r²SCAN+rVV10 run on CoTa2(100) surface (I4/mcm), d_slab = 12.1 Å finished: average DOS within approximately ±0.2 eV of the Fermi level = 0.956 states/eV per atom
PBEsol run on Ga6La2Ni (Fm-3m) finished: average DOS within approximately ±0.2 eV of the Fermi level = 0.324 states/eV per atom
r²SCAN+SOC run on MgNb2Ir3 (P4/mmm), (110) surface, 6.2 Å film finished: average DOS within approximately ±0.2 eV of the Fermi level = 0.657 states/eV per atom
PBEsol run on Au6HfMg5(100) surface (C2/m), d_slab = 7.0 Å finished: average DOS within approximately ±0.2 eV of the Fermi level = 0.438 states/eV per atom